Calculated properties

Pd2LaSb2 (No. 129) by DFT-r2SCAN → CIELAB lightness L* 75, a* -2, color parameter b* 3, CIELAB chroma C* 4
Ta2Pd (Fmmm) by DFT-r2SCAN → CIELAB lightness L* 82, a* -1, color parameter b* 4, CIELAB chroma C* 4
Ni3Co3Ta2 (No. 47) by DFT-r2SCAN → CIELAB lightness L* 84, a* 0.00, color parameter b* 1, CIELAB chroma C* 1
Pt4Pd4Mo (No. 139) by DFT-r2SCAN → CIELAB lightness L* 89, a* 0.00, color parameter b* 2, CIELAB chroma C* 2